{"compound": "orthorhombic Y5Cu6", "space_group": "#65", "method": "r2SCAN meta-GGA", "compression modulus [GPa]": 72}
{"compound": "Th2NiC", "space_group": "Cmcm", "method": "r2SCAN meta-GGA", "cell volume per atom [Å³/atom]": 20.1}
{"compound": "tetragonal TaVO4", "space_group": "#109", "method": "r²SCAN+U", "largest site-resolved magnetic moment [μB]": 1.54, "μ_0M_s [T]": 0.35, "E(lowest non-FM order) − E(FM) [meV per magnetic atom]": 6}
{"compound": "monoclinic NbRuWTe6", "space_group": "#4", "method": "r²SCAN+rVV10", "density [g/cm³]": 7.86, "energy above the convex hull of competing phases [meV per atom]": 37, "cohesive energy [eV/atom]": 4.42, "density of states at the Fermi energy [per eV per atom]": 0.26}
{"compound": "rhombohedral Li4Co3CrO8", "space_group": "#166", "method": "r²SCAN+U", "largest site-resolved magnetic moment [μB]": 2.37, "μ_0M_s [T]": 0.00, "E(lowest non-FM order) − E(FM) [meV per magnetic atom]": -93}
{"compound": "hexagonal Nb7Ge3", "space_group": "#186", "method": "r2SCAN meta-GGA", "net magnetic moment μ [μB per atom]": 0.00}
{"compound": "monoclinic ZrNbO3N", "space_group": "#4", "method": "AFQMC on cohesion (with the RPA's size correction)", "E_coh (AFQMC) [eV/atom]": 7.20, "correlation fraction of the cohesive energy (E_coh^corr/E_coh) [%]": 40}
{"compound": "orthorhombic FrCsPtSb2", "space_group": "#63", "system": "(130) surface", "method": "r²SCAN+rVV10", "surface energy [J m-2]": 0.28}
{"compound": "tetragonal NbMoFeRu3ZnSn", "space_group": "#129", "method": "DFT (PBEsol)", "cell volume per atom [Å³/atom]": 14.3}
{"compound": "orthorhombic TiMnH", "space_group": "#51", "method": "r2SCAN meta-GGA", "largest site-resolved magnetic moment [μB]": 2.89, "μ_0M_s [T]": 0.00, "magnitude of the spin polarization at the Fermi level [%]": 0.00}
{"compound": "monoclinic Sb2SiSe7", "space_group": "#4", "method": "r²SCAN+rVV10", "cell volume per atom [Å³/atom]": 28.7}
{"compound": "AgBS2", "space_group": "I-42d", "method": "r2SCAN meta-GGA", "E_form [eV/atom]": -0.33}